Formula, Space group, System, Method, Remark, Result
monoclinic Ge₃Sn₂, C2/m, "neutral interstitial Li atom (Liᵢ), 30-atom cell, Ge-rich", PET-MAD-S 1.6 (machine-learned potential), -, formation energy E_f -0.30 eV
orthorhombic magnesium orthogermanate, Cmc2₁, -, WC, doubtful: it includes the strain energy of another functional's geometry, formation energy from the elements -2.32 eV atom⁻¹
monoclinic Pb₅S₃Se₂(110) slab, C2/m, 8.0 Å film, HSEsol+SOC, -, theoretical Eg^dir 1.128 eV
tetragonal CaIr₄Si₂(001) slab, P4₂/mnm, 9.6 Å film, DFT-HSE06, -, theoretical VBM–CBM gap 0.00 eV
tetragonal molybdenum phosphide(110) slab, I4₁md, 7.9 Å film, DFT (LDA), -, electronic DOS in a window of about ±0.2 eV centered on the Fermi energy 0.848 states/eV per atom
SeS2, P1, "Bi substituting for Se (site 1 of 2), 1 in 12", rVV10, -, average distance from the dopant site to its 2 nearest neighbors 2.711 Å; relative change in volume per atom -0.498 %
TiSiSb, P4/nmm, "(100) surface, 9.0 Å film", r²SCAN+D3(BJ)-ATM, "doubtful: the k-mesh, or the interpolation on it, may be too coarse", electronic DOS in a window of about ±0.2 eV centered on the Fermi energy 0.662 states/eV per atom
tetragonal CuRh(101) slab, I4₁/amd, 9.9 Å film, DFT-r2SCAN, -, workfunction 4.85 eV
tetragonal YbZn₁₁, I4₁/amd, "Zn-site Ga (GaZn) (site 1 of 3), 1 in 22", DFT-HSE06, -, electronic DOS in a window of about ±0.4 eV centered on the Fermi energy 0.194 states/eV per atom
monoclinic CoSe₄Ti₂, C2/m, -, PBEsol+DMFT, -, largest screened d-shell local moment in the paramagnetic phase 0.866 μ_B; max. d-shell μ_inst 1.562 μ_B; quasiparticle mass renormalization 2.202
trigonal CoIr(101̄1) slab, P3̄m1, 4.4 Å film, DFT-r2SCAN, doubtful, workfunction 4.64 eV
orthorhombic BiPt₂Sn(100) slab, Pmmn, 8.4 Å film, DFT-PBEsol, -, theoretical VBM–CBM gap 0.00 eV
tetragonal GeO₈SiZn₄, I4̄, -, DFT-HSE06, -, absorption edge at α = 10 μm⁻¹ 5.551 eV; 589 nm reflectivity 6.960 %; 589 nm refractive index 1.717; imaginary refractive index (589 nm) 0.000; 193 nm refractive index 1.871; imaginary refractive index (193 nm) 0.217
rhombohedral Cu₅Pt₃, R3̄m, "neutral antisite Pt on the Cu sublattice (PtCu) (site 1 of 3), 32-atom cell, Cu-rich", DFT-PBEsol, -, formation energy E_f 0.33 eV
tetragonal C₃Hf₂Zr, I4/mmm, -, DFT-PBEsol, -, electronic DOS in a window of about ±0.2 eV centered on the Fermi energy 0.141 states/eV per atom
Al5P4Sb, Cm, "(010) surface, 5.9 Å film", DFT-HSE06, -, VBM depth below vacuum 5.88 eV
Cu3SbTeSe3, Cm, -, SG4, doubtful: it includes the strain energy of another functional's geometry, formation energy from the elements -0.09 eV atom⁻¹
orthorhombic SSe₃Zn₄, Amm2, "S-site Te (TeS), 25% Te", MN15, -, theoretical max. energy gap near EF 3.559 eV; theoretical occupied-unoccupied gap 3.559 eV
monoclinic GeSeSnTe, Pm, -, r²SCAN+rVV10, -, directionally averaged hole effective mass (harmonic mean) 0.244 m0
rhombohedral rubidium hydrosulfide(112̄0) slab, R3m, 10.3 Å film, DFT-PBEsol, doubtful: this method may have relaxed the cell to another structure than the given one, E_vac − E_CBM 1.54 eV
ScBr2I, C2/m, "sheet, 1 layer", HSE06+D3, -, mean nearest-neighbour distance 2.711 Å; distance between the outermost atomic planes 3.409 Å; unit cell dimension a 6.781 Å; b 12.25 Å
In4Ga3Te6Se, P-1, "neutral Te-on-Ga antisite (site 1 of 2), 28-atom cell, from the pure elements", DFT-r2SCAN, -, formation energy E_f 0.86 eV
trigonal sodium hexafluorotitanate, P3̄1m, "neutral Na interstitial (Naᵢ), 27-atom cell", DFT-r2SCAN, -, max. displacement of host atoms 1.844 Å
PbCdSe2, P63mc, "(10-10) surface, 11.0 Å film", rev-vdW-DF2, doubtful: it includes the strain energy of another functional's geometry, E_surf 0.27 J/m^2